formula	symmetry	method	result
vulcanite CuTe	Pmmn	PBEsol + SOC	plasma energy ħω_p 5.2 eV; r.m.s. band velocity at the Fermi level 0.81 ×10⁶ m/s; electron–phonon coupling-weighted log-average phonon energy ħω_log 6.1 meV; Allen–Dynes root-mean-square phonon frequency ω_2 8.9 meV; λ⟨ω²⟩ 44 meV²; phonon energy at which the cumulative electron-phonon coupling λ(ω) reaches half its total 6.8 meV
aluminum orthovanadate	I-4, No. 82	DFT-r2SCAN	frequency of the most intense Raman mode 1043 1/cm; area percentage of the strongest Raman peak 43; Raman scattering efficiency of the most intense mode 130 ×10⁻⁹ per cm per sr; differential Raman cross section per unit volume summed over all lines 290 ×10⁻⁹ per cm per sr; average electronic permittivity ε_el 2.47